1. a regular Si-Si bond near the interface of SiO2 on Si(001) (model 2), 1.9 Å into the Si from interface 1, at a site bonded to 2 O + 2 Si: HSE (remark: one site in one model; shallow levels aren't counted) single stable charge state over the full range of EF in the Si gap 0.00 e